Calculated properties

According to PET-MAD (on structures that it relaxed, not DFT), the (001) GeVZr surface (I4/mmm) has an activation energy for dissociative chemisorption of H₂(g) (ML potential energies and geometries) of 0.46 eV and a ΔE‡(H₂* dissociation, MLIP//MLIP) of 0.62 eV.
According to DD-r2SCANH with spin-orbit coupling, N₂SiSr (P2₁/c) has an offset of the lowest direct gap above the band gap computed with DD-r²SCANH of 0.15 eV.
According to HSE06 hybrid DFT, BaGa₂SiTe₆ (I422) has a calculated Eg of 1.11 eV.
At the DFT (PBE) level, the B-segregated Σ11 (113) Au GB shows a grain-boundary energy γGB of 0.008 J/m², a work of separation of 1.48 J/m², a segregation energy of the most weakly bound segregant of -0.316 eV and an expansion normal to the grain boundary of 0.316 Å.